First-principles data

Ag3AsS4 in #31, (100) slab, film thickness 3.9 Å by HISS → VBM depth below vacuum 6.5 eV
In5GaP6 in C2, (100) surface, 18.5 Å film by r2SCAN+D3(BJ) → VBM depth below vacuum 5.4 eV
Cs2Al2P2S in C2/m, (110) surface, 11.2 Å film by PBEsol → VBM depth below vacuum 3.4 eV
Ge2AlTaO6, Bi incorporated on the Ge sublattice (Bi_Ge) in a sheet, 1 out of 6 by LDA (remark: doubtful) → VBM depth below vacuum 3.7 eV